| crystal | space group | case | theory | lowest optical phonon at the zone centre (negative if imaginary) [cm⁻¹] | mean electronic relative permittivity | long-wavelength refractive index (mean over directions) |
|---|---|---|---|---|---|---|
| HgMoO₄ | No. 15 | +1.6% uniaxial strain along [100] | r²SCAN | 64.46 | 5.056 | 2.248 |